DFT results

formula, space group, functional, remark, excess enthalpy over a mechanical mixture of Fm-3m MgO and Fm-3m ZnO [meV per atom]
cubic magnesium zinc oxide Mg3ZnO4, "Pm-3m, #221", HSE06, doubtful: it includes the strain energy of another functional's geometry, -2.119
tetragonal magnesium zinc oxide MgZnO2, "P4/mmm, #123", HSE06, doubtful: it includes the strain energy of another functional's geometry, -3.409